Calculated properties

## Ga2AsTe in P-3m1, No. 164
the study of doping limits (r2SCAN+rVV10, against HSE06's band edges) results
p-type doping limit relative to the valence band maximum: 0.04 eV
depth of the n-type pinning level below the bottom of the conduction band: 0.26 eV

## TaSbO5 in Cc, No. 9
the study of doping limits (r2SCAN, against HSE06's band edges) results
p-type doping limit relative to the valence band maximum: 1.52 eV
depth of the n-type pinning level below the bottom of the conduction band: 0.09 eV

## RuSeS in P2_13, No. 198
the study of doping limits (r2SCAN, against HSE06's band edges) results
p-type doping limit relative to the valence band maximum: -0.29 eV
depth of the n-type pinning level below the bottom of the conduction band: -1.34 eV

## ordered Mg0.25Zn0.75Te0.25S0.75 in R3m, No. 160
the study of doping limits (r2SCAN, against HSE06's band edges) results
p-type doping limit relative to the valence band maximum: -1.07 eV
depth of the n-type pinning level below the bottom of the conduction band: -0.03 eV

## Rb2PtSnSe4 in I4/mcm, No. 140
the study of doping limits (r2SCAN+rVV10, against HSE06's band edges) results
p-type doping limit relative to the valence band maximum: -0.73 eV
depth of the n-type pinning level below the bottom of the conduction band: 0.90 eV
max(n-type doping limit below CBM, p-type doping limit above VBM): 0.90 eV

## Zn4PS2Br in I-42m, No. 121
the study of doping limits (r2SCAN, against HSE06's band edges) results
p-type doping limit relative to the valence band maximum: 1.10 eV
depth of the n-type pinning level below the bottom of the conduction band: 1.09 eV
min(n-type doping limit below CBM, p-type doping limit above VBM): 1.09 eV

## CuBS2 in Pna2_1, No. 33
the study of doping limits (r2SCAN, against HSE06's band edges) results
p-type doping limit relative to the valence band maximum: -0.57 eV
depth of the n-type pinning level below the bottom of the conduction band: 1.95 eV

## BaAu2O2 in I4_1/amd, No. 141
the study of doping limits (r2SCAN, against HSE06's band edges) results
p-type doping limit relative to the valence band maximum: -0.37 eV
depth of the n-type pinning level below the bottom of the conduction band: 1.55 eV